When a (10-10) slab of Y3ZnGa2 (#164) (slab thickness = 4.3 Å) is calculated with DFT (r2SCAN), the E_surf is 1.19 J m-2.
We ran PET-OMat-S (machine-learned potential) on the (100) surface of Rh3Ni (I4/mmm) (5.6 Å film) and found that its E_surf is 2.32 J m-2.
We ran DFT (PBEsol) on a (1 1 0) slab of TiTaFeCo (#216) (slab thickness = 8.4 Å) and found that its E_surf is 2.31 J m-2.
When a (0001) slab of Sc3S2 (#167) (slab thickness = 8.8 Å) is calculated with hybrid DFT (HSE06) (remark: doubtful: it includes the strain energy of another functional's geometry), the E_surf is 1.27 J m-2.
When a (1 0 0) slab of Sr2Pd2Bi3 (#12) (slab thickness = 10.6 Å) is calculated with hybrid DFT (HSE06) (remark: doubtful: it includes the strain energy of another functional's geometry), the E_surf is 0.36 J m-2.
When a (0 1 0) slab of TiMo2NbC4 (#12) (slab thickness = 7.7 Å) is calculated with DFT (PBEsol), the E_surf is 3.27 J m-2.
When a (0 0 1) slab of Cr2AgS4 (#12) (slab thickness = 5.3 Å) is calculated with hybrid DFT (HSE06) (remark: doubtful: it includes the strain energy of another functional's geometry), the E_surf is 1.58 J m-2.
When a (0 0 1) slab of NaCuF3 (#62) (slab thickness = 5.4 Å) is calculated with PBEsol+U (remark: doubtful: it includes the strain energy of another functional's geometry), the E_surf is 0.34 J m-2.
We ran hybrid DFT (HSE06) on a (1 1 0) slab of Ta5W (#123) (slab thickness = 6.9 Å) (remark: doubtful: it includes the strain energy of another functional's geometry) and found that its E_surf is 2.81 J m-2.
We ran rev-vdW-DF2 on a (0 0 1) slab of RhPt3In (#63) (slab thickness = 5.9 Å) (remark: doubtful: it includes the strain energy of another functional's geometry) and found that its E_surf is 1.95 J m-2.
When a (10-10) slab of Sc3Rh4Cu (#166) (slab thickness = 3.8 Å) is calculated with PET-OMat-S (machine-learned potential), the E_surf is 1.72 J m-2.
When the (11-20) surface of Sr2LaTe3 (P-3m1) (9.2 Å film) is calculated with hybrid DFT (HSE06) (remark: doubtful: it includes the strain energy of another functional's geometry), the E_surf is 0.64 J m-2.